Simulation summary

At the r2SCAN+rVV10 level, Na3Te2Br (R-3c) shows a formation energy per atom of -1.10 eV per atom.
At the r²SCAN level, the (01-15) surface of Ba3La4O9 (R3) shows a surface energy γ of 0.76 J/m2.
At the r²SCAN level, O5 Pt1 Zn4 (#131) shows a bulk modulus B of 160 GPa.
According to HSE, elpasolite Cs2KBiF6 has a HSE06 hole complexity factor of 3.0, a mh* in the lightest direction (HSE06) of 3.33 m_e, a HSE06-calculated hole mass mh along the highest-mass direction of 3.33 m_e, a minimum same-k energy spacing between the topmost valence band and the next near the valence band maximum in HSE06 of 2.58 eV, an assured hole Fermi surface complexity factor (HSE06) of 3.0 and an assured valence-band density of states effective mass at the HSE06 level of 6.93 m_e.
At the r²SCAN level, the (0001) face of Fe1 Mn3 Y2 (#166) shows a WF of 2.72 eV.
According to r2SCAN+DMFT at 600 K with J = 0.93 eV and a fixed double counting, paramagnetic, with an assumed rate for phonons, Al3 Mn1 Ni2 (#164) (j: 0.93, double counting: fixed, bands: r2scan, kelvin: 600) has a DMFT resistivity in the paramagnetic state at 600 K of 151 μΩ·cm and a thermopower S (DMFT, PM phase, 600 K) of -12 μV/K.
According to DD-RSH-CAM with spin-orbit coupling, BaYAlTiO6 (Pc) has a theoretical DD-RSH-CAM Eg(min. direct) − Eg(fundamental) of 0.00 eV.
At the r²SCAN level, Ge1 Mg1 Pt1 (#62) shows a formation energy per atom of -0.65 eV per atom.
According to r²SCAN, F3 Mo1 O24 Re2 W6 (#12) has a mean atomic volume of 13.8 Å3/atom.
At the r²SCAN level, Al1 Cr1 N4 O2 P2 (#11) shows an elastic shear modulus of 168 GPa and an elastic modulus (E) of 410 GPa.
At the r²SCAN level, Al1 Co3 O6 (#146) shows a largest local moment of 2.75 μ_B and a μ0M of 0.53 T.
According to r2SCAN+U, NiPtRhIrO6 (R3) has a mean atomic volume of 10.7 Å3/atom.
According to r²SCAN, Cs1 Pb1 Sb1 (#12) has a magnetic moment per atom of 0.00 μB/atom.
According to r2SCAN+rVV10, Hg1 S2 W1 (#164) has a magnetic moment per atom of 0.00 μB/atom.
At the r2SCAN+rVV10 level, As1 Cs2 Rb1 Te3 (#15) (temperature: 300) shows a r2SCAN Boltzmann-transport lattice thermal conductivity κl along the best-conducting direction at 300 K of 0.32 W m-1 K-1, an isotopically pure average lattice thermal conductivity at 300 K (r2SCAN, BTE) of 0.27 W m-1 K-1, a 4ph scattering rate Γ_4ph normalised by the total rate for heat-carrying modes at 300 K (BTE with r2SCAN force constants) of 11.5 %, a r2SCAN BTE mean free path Λ50 at 50% thermal conductivity accumulation at 300 K of 8.1 nm, an a-axis lattice thermal conductivity at 300 K (r2SCAN, phonon BTE) of 0.29 W m-1 K-1 and a lattice thermal conductivity along the b axis at 300 K (BTE, r2SCAN) of 0.23 W m-1 K-1.
According to r2SCAN+DMFT at 600 K with a fixed double counting, Fe1 Mn3 Si4 (#146) (double counting: fixed, bands: r2scan, kelvin: 600) has a relative change in ρ at one-tenth of the assumed scattering rate of 43 % and a paramagnetic-state electron thermal conductivity at 600 K from dynamical mean-field theory of 7.2 W m-1 K-1.
According to r²SCAN, K2 O6 Sb1 Ta1 (#146) has an a-axis lattice thermal conductivity at 300 K (r2SCAN, phonon BTE) of 5.99 W m-1 K-1, a lattice thermal conductivity along the b axis at 300 K (BTE, r2SCAN) of 5.99 W m-1 K-1, a r2SCAN BTE lattice thermal conductivity along c at 300 K of 2.14 W m-1 K-1, a r2SCAN BTE mean free path Λ50 at 50% thermal conductivity accumulation at 300 K of 40.0 nm, an isotopically pure average lattice thermal conductivity at 300 K (r2SCAN, BTE) of 4.71 W m-1 K-1 and a 4ph scattering rate Γ_4ph normalised by the total rate for heat-carrying modes at 300 K (BTE with r2SCAN force constants) of 6.0 %.
According to HSE, Ga3 Li1 P4 Sn1 (#186) has a theoretical minimum direct band gap of 2.16 eV.
At the r²SCAN level, the (113) face of Fe1 Ni2 Pt1 (#131) shows a WF of 4.79 eV.
According to r²SCAN, the (150) face of B2 Ta3 W4 (#65) has a surface energy γ of 3.77 J/m2.
At the r²SCAN level, C5 Mn1 N2 Si6 (#36) shows a bulk modulus B of 214 GPa.
At the r²SCAN level, C1 Ca4 O1 Pb2 Sc2 (#123) shows a crystallographic density Dx of 5.37 g cm⁻³, an energy relative to competing phases of 89 meV atom⁻¹, a cohesive energy of the solid of 4.45 eV per atom and an electronic density of states at the Fermi level N(EF) of 0.05 per eV per atom.
At the r2SCAN+rVV10 level, As7 In4 Rb9 (#64) shows an elastic shear modulus of 10 GPa and an elastic modulus (E) of 25 GPa.
At the r²SCAN level, N13 Si4 Ti3 W4 (#164) shows a crystallographic density Dx of 7.90 g cm⁻³, a cohesive energy of the solid of 6.46 eV per atom and an electronic density of states at the Fermi level N(EF) of 0.158 per eV per atom.
According to r2SCAN+rVV10, Bi2 Ca3 Te6 (#10) has a mean atomic volume of 34.5 Å3/atom.
According to r2SCAN, from the Fermi surface, Pd1 Rh1 Sb1 Y1 (#129) has an average Drude plasma frequency of 3.01 eV.
According to r2SCAN+rVV10, Se1 Sn3 Te2 (#62) has a mean atomic volume of 30.6 Å3/atom.
According to r²SCAN, SrCaVMoO6 (P21) has a bulk modulus B of 174 GPa.
According to r²SCAN, silver metagermanate (#19) has a crystallographic density Dx of 6.50 g cm⁻³, an energy relative to competing phases of 15 meV atom⁻¹ and a cohesive energy of the solid of 4.00 eV per atom.
At the r²SCAN level, ZrSn2O6 (Pbcn) (temperature: 300) shows a r2SCAN Boltzmann-transport lattice thermal conductivity κl along the best-conducting direction at 300 K of 13.67 W m-1 K-1, an isotopically pure average lattice thermal conductivity at 300 K (r2SCAN, BTE) of 12.49 W m-1 K-1, a 4ph scattering rate Γ_4ph normalised by the total rate for heat-carrying modes at 300 K (BTE with r2SCAN force constants) of 2.0 %, a r2SCAN BTE mean free path Λ50 at 50% thermal conductivity accumulation at 300 K of 68.8 nm, an a-axis lattice thermal conductivity at 300 K (r2SCAN, phonon BTE) of 11.81 W m-1 K-1 and a lattice thermal conductivity along the b axis at 300 K (BTE, r2SCAN) of 11.04 W m-1 K-1.
At the a photodiode's simulation (drift-diffusion, with HSE06's gap and AMSET on r2SCAN's bands) level, Be1 Ir1 Sb1 Se2 (#29) (wavelength: 430, thickness: 500, diameter: 20, bias: 1.2, gap: HSE06, bands: semilocal) shows a photodiode f_3dB of 28.07 GHz, a quantum efficiency at a wavelength of 430 nm of 100 %, a bandwidth × quantum efficiency of 28.07 GHz and a saturation current density J_sat of 5537.4 A/cm².
According to r²SCAN, La7 Pt3 (#186) has a theoretical electronic band gap of 0.00 eV.